DFT results

Compound	Symmetry	System	Functional	Remark	Result
AuH3Ti3	Pm-3n	neutral titanium-on-gold antisite (TiAu), supercell of 28 atoms	PBEsol+DMFT	-	largest lasting magnetic moment of any d shell in the paramagnetic regime 0.128 Bohr magnetons; maximum instantaneous local moment of a d shell 1.654 Bohr magnetons
Te2W	P-6m2	sheet, 2-layer stack	HISS	-	effective mass of electrons 0.26 m_e
In6Ir	P4/mmm	-	r²SCAN+SOC	-	DOS within ~0.4 eV of EF 0.436 states/eV per atom
Al2InPSb2	P3m1	(11-20)-oriented surface, slab thickness = 6.4 Å	DFT-HSE06	-	average nearest-neighbor distance 2.552 Å; film thickness measured between the outermost atomic centers 5.244 Å; shortest interatomic distance d_min 2.360 Å
Pb4S5Sn	I4/m	(100)-oriented surface, slab thickness = 18.6 Å	HISS+SOC	doubtful: the cells may differ in a second way, such as a distortion that only some of them made, so their differences needn't come from the stated change	E_vac − E_CBM 3.63 eV
ilmenite-type GeMgO3	-	tungsten atom occupying a germanium lattice site (WGe), substitution level 1/8	r²SCAN+D3(BJ)-ATM	doubtful: the run may have ended in a false, metastable or unconverged electronic or spin state	ΔE_sub 1.38 eV
Hf2TiS4Se2	-	neutral S vacancy (next to 3 Hf) in a sheet, 27-atom cell	DFT-PBEsol	doubtful: the moment doesn't fit the electron count, so bands are partly filled on this k-mesh	total magnetic moment per cell 0.999 Bohr magnetons; largest local spin magnetic moment μ_spin 0.168 Bohr magnetons
AuMgP	P3m1	(11-20)-oriented surface, slab thickness = 8.2 Å	DFT-r2SCAN	-	E_vac − E_CBM 3.98 eV
Al2FeLaO6	R3	-	DFT-HSE06	not the ground state	computed width of the largest electronic gap close to EF 3.605 eV; computed occupied-unoccupied gap 3.605 eV; largest local spin magnetic moment μ_spin 4.152 Bohr magnetons
GeNiPd	P4/nmm	gold atom occupying a nickel lattice site (AuNi), substitution level 1/8	DFT-PBEsol	-	DOS within ~0.4 eV of EF 0.328 states/eV per atom
Al2Au3Ga	P21/m	neutral aluminum interstitial (Al_i), 24 atoms per supercell, pure elements as reference	DFT-HSE06	doubtful: it includes the strain energy of another functional's geometry	formation energy 1.37 eV
S3SeTaW	-	neutral sulfur vacancy defect (VS) (site 2 of 3) in a sheet, supercell of 36 atoms	DFT-r2SCAN	-	DOS within ~0.4 eV of EF 0.309 states/eV per atom